First-principles data

Calculations on Hf3Sb (#223) with HSE06 yield a volume per atom of 21.6 Å³/atom.

Calculations on aluminum monoselenide (#58) with r2SCAN yield a ρ of 3.298 g/cm3, an average nearest-neighbor distance of 2.432 Å, an a-axis lattice constant of 5.907 Å, a b of 9.450 Å, a unit cell dimension c of 3.823 Å and a mean distance between the aluminum site and the 4 closest atoms of 2.475 Å.